Computed values

Ba2SnRuO6 in C2/m, monoclinic
functional: revTPSS
max. atomic spin moment m_s: 1.436 μ_B

Ti2NbVO8 in Cm, monoclinic
functional: PBE+U
max. atomic spin moment m_s: 1.144 μ_B